First-principles data

cyclo[C(CHCH₂)CHCHCHCH]* + O* → cyclo[C(CHCH)CHCHCHCH]* + OH* on Mo(110) by harmonic transition-state theory on optB88-vdW//rev-vdW-DF2 (remark: the same calculation in rev-vdW-DF2 missed its lab check on barriers) → log10(k_f/s⁻¹) at 200 °C, per site at unit coverages -0.8, log10(k_f/s⁻¹) at 300 °C, per site at unit coverages 1.6, log10(k_f/s⁻¹) at 400 °C, per site at unit coverages 3.3, log₁₀(k_−1/s⁻¹), reverse step, per site with θ = 1 for each reacting adsorbate, T = 300 °C 8.1
adsorbed Mo(OH)Cl₄ + adsorbed H → adsorbed MoCl₄ + adsorbed H₂O on Si-terminated Mo₃Si(110) by harmonic transition-state theory on RPBE//rev-vdW-DF2 (remark: only an estimate, as no saddle converged; further bonds break past the saddle) → log10(k_f/s⁻¹) at 200 °C, per site at unit coverages -0.6, log10(k_f/s⁻¹) at 300 °C, per site at unit coverages 2.0, log10(k_f/s⁻¹) at 400 °C, per site at unit coverages 3.7, log₁₀(k_−1/s⁻¹), reverse step, per site with θ = 1 for each reacting adsorbate, T = 300 °C 2.6
reaction AlH2* + CuCl* → AlH2Cl* + Cu* on Cu(111) by harmonic transition-state theory on r2SCAN+rVV10//rev-vdW-DF2 (remark: the same calculation in rev-vdW-DF2 missed its lab check on barriers; the saddle is only one stage's, and another may be higher; a lower minimum lies just before the saddle; DFT didn't follow the whole path) → log10(k_f/s⁻¹) at 200 °C, per site at unit coverages 13.0, log10(k_f/s⁻¹) at 300 °C, per site at unit coverages 13.0, log10(k_f/s⁻¹) at 400 °C, per site at unit coverages 12.9
the reaction Mo((CH3)3CN)2* → Mo((CH3)3CN)* + (CH3)3CN* on Si-terminated hexagonal MoSi2(10-11) by harmonic transition-state theory on optB88-vdW//rev-vdW-DF2 (remark: the same calculation in rev-vdW-DF2 missed its lab check on barriers) → base-10 logarithm of the forward reaction rate constant in s⁻¹ at 200 °C 6.6, base-10 logarithm of the forward reaction rate constant in s⁻¹ at 300 °C 7.8, base-10 logarithm of the forward reaction rate constant in s⁻¹ at 400 °C 8.6, log₁₀(k_−1/s⁻¹), reverse step, per site with θ = 1 for each reacting adsorbate, T = 300 °C 3.6
reaction SiHN(CH3)2* → N(CH3)2* + SiH* on Si/Ti-terminated C54-TiSi2(131) (axes a < b < c) by harmonic transition-state theory on rev-vdW-DF2 (remark: this method missed its lab check on barriers) → base-10 logarithm of the forward reaction rate constant in s⁻¹ at 200 °C 10.6, base-10 logarithm of the forward reaction rate constant in s⁻¹ at 300 °C 11.1, base-10 logarithm of the forward reaction rate constant in s⁻¹ at 400 °C 11.5, log₁₀(k_−1/s⁻¹), reverse step, per site with θ = 1 for each reacting adsorbate, T = 300 °C 10.0
reaction Ru(C2H5)Cp(CO)2* → Ru(C2H4)Cp(CO)2* + H* on Ru(0001) precovered with 7.5 NH per nm², surface cell area 1.59 nm² by harmonic transition-state theory on rev-vdW-DF2 (remark: this method missed its lab check on clean surfaces' barriers; may be too fast, as any rise to the separated fragments isn't counted) → base-10 logarithm of the forward reaction rate constant in s⁻¹ at 200 °C 2.6, base-10 logarithm of the forward reaction rate constant in s⁻¹ at 300 °C 4.2, base-10 logarithm of the forward reaction rate constant in s⁻¹ at 400 °C 5.3, common logarithm of the reaction probability per surface collision from the gas phase at 300 °C, layer blocking not included 0.0
elementary step AlH(CH₃)₂F* → AlH(CH₃)₂* + F* at the Al/Rh-terminated (110) surface of RhAl by harmonic transition-state theory on RPBE//rev-vdW-DF2 (remark: a pose with a barely broken bond is lower) → base-10 logarithm of the forward reaction rate constant in s⁻¹ at 200 °C 5.1, base-10 logarithm of the forward reaction rate constant in s⁻¹ at 300 °C 6.5, base-10 logarithm of the forward reaction rate constant in s⁻¹ at 400 °C 7.5
step in which adsorbed NH₃ and adsorbed O react to give adsorbed NH₂ and adsorbed OH on Co(0001) by harmonic transition-state theory on rev-vdW-DF2 (remark: this method missed its lab check on barriers; a lower minimum lies just before the saddle) → log10(k_f/s⁻¹) at 200 °C, per site at unit coverages 4.0, log10(k_f/s⁻¹) at 300 °C, per site at unit coverages 5.5, log10(k_f/s⁻¹) at 400 °C, per site at unit coverages 6.6